Calculated properties

| Crystal | Space group | Case | Functional | Remark | Result |
|---|---|---|---|---|---|
| SnSSe | - | Bi substituting for S in a sheet, 1 in 12 | PBEsol | doubtful | electron affinity (EA) 5.58 eV |
| AuIrTi4(101) | P4/mmm, tetragonal | thickness t = 11.6 Å | r²SCAN | - | mean density of states in a window of roughly ±0.2 eV centred on EF 0.651 states/eV per atom |
| ordered In0.5Ga0.375Al0.125Sb | Cm, monoclinic | neutral In-on-Ga antisite (site 3 of 3), 32 atoms per supercell | r²SCAN | - | mean outward relaxation of the nearest neighbours around the defect 0.115 angstrom; maximum atomic displacement in the host lattice 0.152 angstrom |
| AlIn2La6 | P-62m, hexagonal | - | PBEsol | - | theoretical Eg 0.00 eV |
| Pt2ZrMg3 | Pmc21, orthorhombic | - | PET-OMat-S (machine-learned potential) | - | compression modulus 90 GPa |
| GaCu2Ca2(100) | Immm, orthorhombic | thickness t = 6.3 Å | HSE06 | - | theoretical Eg 0.00 eV |
| Au2SrGe2(110) | P4/nmm, tetragonal | thickness t = 6.7 Å | PBEsol | - | workfunction 3.98 eV |
| ZrLiSe2 | - | (11-20)-oriented slab, thickness of about 11 Å, with substitution of the outermost Se by Te | HSE06 | - | mean density of states in a window of roughly ±0.2 eV centred on EF 0.236 states/eV per atom |
| Al6ZnAg3(10-10) | P-3m1, trigonal | thickness t = 7.6 Å | HSE06 | - | theoretical Eg 0.00 eV |
| ordered Y3Sc0.5Al0.5N4 | R-3m, rhombohedral | neutral N self-interstitial, 48-atom supercell, elemental reference states | PBEsol | - | defect formation energy 1.31 eV |
| Sr2YTaO6 | P21/c | - | r²SCAN | - | E_f -3.47 eV per atom |
| AlInZnZr | Pmmm, orthorhombic | Li incorporated on the Zn sublattice, 1 in every 8 substituted | LDA | - | mean density of states in a window of roughly ±0.4 eV centred on EF 0.296 states/eV per atom |
| Ba2PdSe | R-3m | - | PBEsol | doubtful | static dielectric constant ε0 18.9 |
| NaCl-type NpS | - | neutral S self-interstitial, 32 atoms per supercell | PBEsol | - | mean density of states in a window of roughly ±0.4 eV centred on EF 2.756 states/eV per atom; spin polarisation in the vicinity of the Fermi level 79.28 %; net μ_spin per cell 63.12 Bohr magnetons; largest single-site spin moment (m_max) 3.308 Bohr magnetons |
| ZrCs2O3 | Cmcm, orthorhombic | - | r2SCAN+D3(BJ) | - | theoretical largest energy gap near the Fermi level 4.447 eV; theoretical highest occupied to lowest unoccupied eigenvalue gap 4.447 eV |
| VCr2 | I4/mmm | (001) surface, 4.3 Å film | PBEsol | doubtful | workfunction 3.85 eV |